Computed values

formula & space group & theory & result \\
\hline
Ni2PdSi4 & R-3m & r²SCAN & nickel 3d density of states at the Fermi energy per eV per nickel atom 0.19; palladium 4d density of states at the Fermi energy per eV per palladium atom 0.18; silicon 3p density of states at the Fermi energy per eV per silicon atom 0.22 \\
U2Mn2C3 & C2/m & r²SCAN & uranium 6d density of states at the Fermi energy per eV per uranium atom 0.22; uranium 5f density of states at the Fermi energy per eV per uranium atom 1.41; manganese 3d density of states at the Fermi energy per eV per manganese atom 0.52; carbon 2p density of states at the Fermi energy per eV per carbon atom 0.067 \\
Ta4MoIr5 & P4/mmm & r²SCAN & tantalum 5d density of states at the Fermi energy per eV per tantalum atom 0.86; molybdenum 4d density of states at the Fermi energy per eV per molybdenum atom 0.84; iridium 5d density of states at the Fermi energy per eV per iridium atom 0.37 \\
Y3Mg3Pd2Cu & P-62m & r²SCAN & yttrium 4d density of states at the Fermi energy per eV per yttrium atom 1.24; palladium 4d density of states at the Fermi energy per eV per palladium atom 0.12; copper 3d density of states at the Fermi energy per eV per copper atom 0.089 \\